First-principles data

Q: What does HSE06 give for Rb2Se5 (space group C2/m)?
A: The average electron effective mass is 0.73 m0.

Q: What does PBEsol give for cesium beryllium fluoride (CsBeF3) (space group P2_12_12_1, orthorhombic)?
A: The average electron effective mass is 0.52 m0.